{"formula": "Si(111), with one OH on each top Si atom, after replacing 5.2 OH per nm² by F", "case": "removal of one surface atom as SiF(g), 1.15 nm² cell", "xc": "r²SCAN+rVV10", "remark": "not checked against measurements; an upper bound", "energy required for removal at the least strongly held site found, any ligands being taken from the surface [eV]": 6.12}
{"formula": "4H-SiC(000-1), with one H on each top C atom, after adsorbing 2.0 HCl per nm²", "case": "removal of one surface atom as SiCl(g), 0.98 nm² cell", "xc": "RPBE//r²SCAN+rVV10", "remark": "not checked against measurements; a rebuilt layer, which a real surface needn't reach; an upper bound; on the hexagonally stacked one of this polytype's two terraces", "energy required for removal at the least strongly held site found, any ligands being taken from the surface [eV]": 7.84}